First-principles data

Q: What does PBEsol give for RbNbO3 (space group Pm-3m) (on the lattice of KNbO3)?
A: The G_Hill is 132.3 GPa, the E_VRH is 329.3 GPa, the second-order elastic constant C11 is 451.1 GPa, the second-order elastic constant C12 is 96.71 GPa and the second-order elastic constant C44 is 108.7 GPa.

Task: estimate the MACE-MPA-0 (machine-learned potential) result for SrSnO3 (strontium tin oxide) (space group #74).
Answer: structural energy difference relative to the I4/mcm form -4.91 meV/atom